Simulation summary

Compound, Space group, Case, Method, Remark, Result
Al2InP3, P3m1, ε_biax = +1% in the (0001) plane, DFT (r2SCAN), -, strain energy 2.422 meV/atom; avg. in-plane stress (+ = tension) 1.745 GPa
ordered Ba0.5Sr0.5AlGaO4, P-3, ε_biax = +1% in the (0001) plane, DFT (r2SCAN), -, relative change in the (0001) interplanar spacing -0.771 %
Ti2IrSi5, C222, -, PET-OMat-S (machine-learned potential), -, bulk modulus B 144 GPa
Sc2RhAu, P4/mmm, -, DFT (r2SCAN), -, mean density of states in a window of roughly ±0.2 eV centred on E_F 0.634 states/eV per atom; average v_F 5.172 10⁵ m/s
ZnRu2Y2, Immm, -, WC, -, calculated band gap 0.0 eV
Cs3H2Br, P-3m1, -, DFT (r2SCAN), -, lattice parameter along the a axis 4.742 Å; c-axis lattice parameter 11.68 Å; mass density 3.509 g/cm3; average distance from each atom to its closest neighbor 3.311 Å; average distance d_avg from Br to the 6 nearest atoms 3.586 Å
BiY6O12, R-3, "-4.5% equibiaxial strain in (11-20), other strain components zero", DFT (r2SCAN), -, calculated band gap 0.0 eV
Cu2InBS4, I-4, -, DD-r2SCANH, -, calculated E_g (direct) 2.509 eV
CsCl-type LiPd, Pm-3m, +3% biaxial strain in the (111) plane, DFT-PBEsol, without LO-TO splitting, maximum zone-center phonon frequency (no LO-TO splitting) 414 1/cm
NiC2N2SeS, Cm, +3% uniaxial strain along [010], HISS, -, calculated band gap 3.2 eV
ordered Rb0.5Cs0.5IS3, Pm, -, DFT-PBEsol, -, G_VRH 9.04 GPa; modulus of elasticity (Hill average) 22.27 GPa; Poisson's ratio from the Hill-averaged bulk and shear moduli 0.232; polycrystalline longitudinal sound velocity 2.645 km s⁻¹; v_t (polycrystal) 1.563 km s⁻¹
chalcopyrite FeAgSe2, -, -, MACE-MPA-0 (machine-learned potential), -, ΔH_f -0.1 eV/atom
ZnPtBa, P63/mmc, under uniaxial strain of +1% in the [11-20] direction, DFT (r2SCAN), -, mean density of states in a window of roughly ±0.2 eV centred on E_F 0.414 states/eV per atom; strain energy 0.345 meV/atom; stress along the uniaxial loading direction (positive for tension) 0.469 GPa
InZnAu2Mg, P3m1, -, PET-MAD-S 1.6 (machine-learned potential), -, G_VRH 25.37 GPa; modulus of elasticity (Hill average) 69.06 GPa; elastic stiffness constant C11 116.1 GPa; elastic stiffness constant C12 57.94 GPa; elastic stiffness constant C13 58.41 GPa; elastic stiffness constant C33 175.8 GPa
Cu2AgPd3, P-3m1, -, DFT-PBEsol, -, bulk modulus B 176 GPa
Ba3Ti2O7, I4/mmm, -, r2SCAN+D3(BJ)-ATM, doubtful, hole effective mass m_h* harmonically averaged over directions 5.124 m_e
CdHf2C, R3m, -, PET-OMAD-S (machine-learned potential), -, lowest optical phonon frequency at Γ (imaginary shown as negative) 67.76 1/cm
AlNaAsH, P63mc, under uniaxial strain of -2% in the [11-20] direction, GW (G0W0 from r2SCAN), -, calculated band gap 3.0 eV
PdSrF6, Fm-3m, -, DFT (LDA), -, G_VRH 20.18 GPa; modulus of elasticity (Hill average) 54.54 GPa; elastic stiffness constant C11 161.2 GPa; elastic stiffness constant C12 10.88 GPa; elastic stiffness constant C44 4.69 GPa
InAuZr, P63/mmc, -, DFT-PBEsol, without LO-TO splitting, maximum zone-center phonon frequency (no LO-TO splitting) 178 1/cm
Fe3SnGe2, P6/mmm, under uniaxial strain of -0.5% in the [11-20] direction, DFT (r2SCAN), -, mean density of states in a window of roughly ±0.2 eV centred on E_F 0.538 states/eV per atom; spin polarisation in the vicinity of the Fermi level -2.88 %; highest spin magnetic moment among all atomic sites 2.400 μ_B; strain energy 0.204 meV/atom; stress along the uniaxial loading direction (positive for tension) -1.005 GPa
LiMoOsAl, F-43m, -2.4% biaxial strain in the (001) plane, hybrid DFT (HSE06), without LO-TO splitting, maximum zone-center phonon frequency (no LO-TO splitting) 499 1/cm
Ir4TiMg3, P4/mmm, -, DFT-PBEsol, -, average volume per atom 15 A^3/atom
In2K3Cl5, I4/mmm, -, TPSS, -, calculated E_g (direct) 2.131 eV